First-principles data

interstitial O at the coincidence interface of Si-terminated CoSi2(111) with bcc Ta(110), one impurity atom per 1.22 nm², near-coincidence match of 5:8 surface cells, in-plane rotation 24.7°, misfit accommodated by straining the tantalum 0.5% and -1.5%
functional: PBEsol
remark: not checked against measurements; an idealized interface, with no sites tried inside the Ta
E_seg at the most stable site, relative to a bulk CoSi2 interstitial site (negative = bound): -2.86 eV

interstitial N at the coincidence interface of Si-terminated CoSi2(111) with N-terminated WC-type TaN(0001), most stable interstitial site, one solute atom per 0.86 nm², matched at 7:12 surface cells, rotated by 10.9°, TaN strained by -2.2% and -2.2%
functional: r2SCAN
remark: not checked against measurements; an idealized interface, with no sites tried inside the TaN; a lower structure may exist; the clean interface may be only metastable
segregation energy, E_seg, with the solute at an interstitial site in bulk CoSi2 as reference (negative for attraction): -2.26 eV

F interstitial located at the Sigma 5 (310)[001] symmetric tilt boundary in fluorite CoSi2, 1 solute atom per 0.89 nm²
functional: RPBE
remark: not checked against measurements
E_seg at the most stable site, relative to a bulk CoSi2 interstitial site (negative = bound): -2.45 eV

interstitial F at the coincidence interface of Si-terminated CoSi2(111) with Ti(0001), one solute atom per 0.86 nm², matched at 7:12 surface cells, rotated by 10.9°, Ti strained by -2.2% and -2.2%
functional: PBEsol
remark: not checked against measurements; an idealized interface, with no sites tried inside the Ti; the partner has distorted; the interface was relaxed in a higher electronic state
E_seg at the most stable site, relative to a bulk CoSi2 interstitial site (negative = bound): -4.34 eV